180-degree domain wall lying in (010) in ferroelectric Pca21 ZrO2, tetragonal pattern retained, polar layers in registry, εa = 0% and εb = -3% normal to the polar axis by DFT (r2SCAN) (remark: not checked against measurements) => domain wall formation energy per unit area 386.9 mJ/m², barrier for the whole wall to move one step, with oxygen staying in its cation tetrahedron 20.2 mJ/m², polarization jump across the domain wall, O kept within its cation tetrahedron 116.6 μC/cm²
180-degree domain wall lying in (100) in ferroelectric Pca21 Hf0.5Zr0.5O2, with the tetragonal pattern reversed and the polar layers in register, cations ordered in planes that alternate along a by LDA on r2SCAN+rVV10 geometries (remark: not checked against measurements) => domain wall formation energy per unit area 242 mJ/m², barrier for the whole wall to move one step with oxygen crossing the cation plane 53.9 mJ/m²
the 180° domain wall on (11-20) in wurtzite ZnO, the armchair inversion boundary, at -1% biaxial strain across the polar axis by HSE06 on r2SCAN+rVV10 geometries (remark: not checked against measurements) => domain wall formation energy per unit area 176.5 mJ/m², domain-wall migration barrier per unit area 148.6 mJ/m²
(10-10) 180° domain wall in wurtzite BeO, zigzag-type domain wall, IDB* configuration, strained biaxially by -4% transverse to the polar axis by LDA on r2SCAN+rVV10 geometries (remark: not checked against measurements) => domain wall formation energy per unit area 299.8 mJ/m², domain-wall migration barrier per unit area 720.3 mJ/m²
180-degree domain wall lying in (010) in ferroelectric Pca21 HfO2, same tetragonal pattern in both domains, half-unit-cell polar-layer offset, 0% strain along a and +3% along b, both perpendicular to the polarization by LDA on r2SCAN+rVV10 geometries (remark: not checked against measurements) => domain wall formation energy per unit area 353 mJ/m², barrier for the whole wall to move one step, with oxygen staying in its cation tetrahedron 89.6 mJ/m²
(11-20) 180° domain wall in wurtzite MgTe, armchair-type inversion domain boundary, (0001) biaxial strain -3% by DFT (PBEsol) (remark: not checked against measurements) => domain wall formation energy per unit area 98 mJ/m², domain-wall migration barrier per unit area 101.2 mJ/m², difference in polarization between the domains on either side of the wall 95.7 μC/cm²
(10-10) 180° domain wall in wurtzite SiC, zigzag polarity inversion boundary (IDB*) by r2SCAN+rVV10 (remark: not checked against measurements) => domain wall formation energy per unit area 481.1 mJ/m², domain-wall migration barrier per unit area 998.7 mJ/m², zero-barrier field for rigid domain-wall motion at 0 K 40 MV/cm, difference in polarization between the domains on either side of the wall 382.8 μC/cm²
(21-30) 180° domain wall in wurtzite BN, IDB*, kink density 1 per 2.5 cells, wall displacement via kink migration, εxx = εyy = -4% with z along the polar axis by DFT (PBEsol) (remark: not checked against measurements) => domain wall formation energy per unit area 1107.8 mJ/m², domain-wall migration barrier per unit area 696.5 mJ/m², difference in polarization between the domains on either side of the wall 458.7 μC/cm²